{"compound": "BaLi2S2", "space_group": "P-3m1, #164", "method": "DFT-PBEsol", "CBM effective mass [m₀]": 0.65}
{"compound": "ordered Ba0.5Sr0.5ZrO3", "space_group": "P4/mmm, #123", "system": "under +4.5% shear between [100] and [001]", "method": "DFT (LDA)", "CBM effective mass [m₀]": 0.48}